r2SCAN run on GaNi3LaB in P-31m, neutral Ni_Ga, 36-atom cell finished: average outward displacement of the defect's nearest neighbors = 0.001 angstrom, maximum host-atom displacement = 0.306 angstrom
optPBE-vdW run on RhCs4O4 in I4/m (remark: not the ground state) finished: maximum atom-resolved spin moment = 1.558 μ_B
HSE12 run on NiCo2Ru2Si10, film with its surfaces parallel to the (110) planes, about 9 Å thick (on the ordered crystal's own axes), with V for the outermost Co finished: calculated energy band gap = 0.00 eV
r2SCAN run on Ga3In4P6As in R3m, Ge_P (site 1 of 6), 1 in 18 (remark: doubtful: the moment doesn't fit the electron count, so bands are partly filled on this k-mesh) finished: M_tot per cell = 0.551 μ_B, maximum atom-resolved spin moment = 0.057 μ_B
HSE06 run on BaPtZn3 in I4mm, (100) surface, 8.8 Å film (remark: doubtful: the cells may differ in a second way, such as a distortion that only some of them made, so their differences needn't come from the stated change) finished: E_vac − EF = 2.47 eV
HSE06+D3(BJ) run on U2S3OCl4 in R3m finished: bulk modulus = 24 GPa
PET-OMat-S (machine-learned potential) run on FeMn(11-20) slab in P-6m2, 8.5 Å film finished: surface energy σ = 2.84 J m⁻²
PBEsol run on Ti3Te4, film with its surfaces parallel to the (110) planes, about 7 Å thick finished: DOS within ~0.2 eV of EF = 0.960 states/eV per atom
vdW-DF-cx run on B2 AlPt(110) slab, 10.8 Å film (remark: doubtful: it includes the strain energy of another functional's geometry) finished: surface energy σ = 1.34 J m⁻²
HSE06 run on Hf2YN3(11-20) slab in P-3m1, 6.5 Å film (remark: doubtful: it includes the strain energy of another functional's geometry) finished: surface energy σ = 2.66 J m⁻²
HSE06 run on ZrS2 in P2_1/m finished: lattice parameter along the a axis = 5.075 angstrom, lattice parameter b = 3.840 angstrom, length of lattice vector c = 6.574 angstrom, calculated density = 4.237 g cm⁻³, average nearest-neighbor distance = 2.564 angstrom, cell angle beta (conventional cell) = 108.1 degrees [experimental value: ZrS2 (phase not stated): density 3.87 g/cm³ (hexagonal)]
r²SCAN+SOC run on La4CaSe5 in I4/m, neutral C_i, 30-atom cell, from the pure elements (remark: doubtful: it includes the strain energy of another functional's geometry) finished: formation enthalpy = 1.66 eV
HSE06 run on In6P5As in C2, (100) surface, 12.5 Å film finished: calculated Eg^dir = 1.629 eV
r2SCAN run on LaZrNi2Ge2 in P-3m1, (11-20) surface, 8.3 Å film finished: E_vac − EF = 3.89 eV
r2SCAN run on CuCo6Ti5 in C2/m, neutral Va_Co (13-fold site), 24-atom cell, from the pure elements finished: formation enthalpy = 0.55 eV
HSE06 run on NiCuTi6 in P4/mmm finished: calculated energy band gap = 0.00 eV
PET-OMat-S (machine-learned potential) run on PdMnYSi2 in I-4m2 finished: stiffness matrix element C44 = 65.19 GPa, Poisson's ratio (Voigt–Reuss–Hill average) = 0.213, longitudinal wave velocity of the polycrystalline aggregate = 5.076 km/s, isotropic aggregate VS = 3.067 km/s, θD from elastic constants = 394.5 K
PBEsol run on Pb3S2Br2(110) slab in C2/m, 8.0 Å film finished: surface energy σ = 0.26 J m⁻²
r2SCAN run on Al10CuMo in P-1, neutral Cu_Al (next to 10 Al, 1 Cu and 1 Mo), 36-atom cell finished: average outward displacement of the defect's nearest neighbors = -0.037 angstrom, maximum host-atom displacement = 0.113 angstrom
HSE12s run on SnGe(10-10) slab in P6_3mc, 15.0 Å film, hydrogen-capped (remark: doubtful: this k-mesh is coarse for a metal) finished: electron affinity = 3.83 eV
r²SCAN+SOC run on In4ZnPd in P4/mmm, Sn_In, 1 in 16 finished: DOS within ~0.4 eV of EF = 0.322 states/eV per atom
HSE06 run on Al8In2As5Sb5 in P1 finished: calculated largest eigenvalue gap in the neighborhood of the Fermi level = 0.999 eV, calculated ε(lowest unoccupied) − ε(highest occupied) = 0.999 eV
LDA run on ZnCu2SiSTe3 in Cm, Sb_Te (site 1 of 2), 1 in 12 (remark: doubtful: it includes the strain energy of another functional's geometry) finished: substitution energy = 0.79 eV
r2SCAN run on W3Ta5 in P4/mmm, neutral W_Ta (site 2 of 3), 32-atom cell finished: average outward displacement of the defect's nearest neighbors = -0.014 angstrom, maximum host-atom displacement = 0.028 angstrom